Calculated properties

At the optB88-vdW level, a (100)-oriented surface of VWRu intermetallic [P4/nmm] (7.6 Å film) shows a DOS within ~0.2 eV of E_F of 0.965 states/eV per atom.
At the MS-PBEl level, the neutral point defect Va_Pt in V₆PtGa intermetallic [Pm-3] (32-atom cell, from the pure elements) (remark: doubtful: it includes the strain energy of another functional's geometry) shows a formation energy E_f of 5.5 eV.
According to DFT (PBEsol), a neutral Se-on-Pt antisite in a sheet of MnPt2Se6 (27-atom cell) has an EA of 4.9 eV.
At the HSEsol level, IrCo₂NiGa₄ intermetallic [R-3m] shows a total magnetic moment per atom of 0.3 μB per atom.
According to r2SCAN meta-GGA, the point defect Y_Ca in calcium palladium antimonide Ca₂Pd₉Sb₄ [P-3m1] (25% Y) has an a of 4.507 angstrom, a lattice parameter c of 16.28 angstrom, a mean dopant–neighbour distance over the 14 closest atoms of 3.201 angstrom and an atomic volume change ΔΩ/Ω_0 of -0.028 %.
According to r2SCAN+rVV10, ordered YGaI₀.₅Cl₃.₅ [P1] has a bulk modulus of 9 GPa.
According to DD-r2SCANH, the neutral point defect Seᵢ in ordered CdSe₀.₇₅Te₀.₂₅ [Amm2] (32-atom cell) has a theoretical maximum bandgap in the neighbourhood of the Fermi energy of 1.726 eV and a theoretical HOMO-LUMO gap of 1.726 eV.
According to rVV10, Pd3Te4 [C2/m] has a mean atomic volume of 25 Å³ per atom.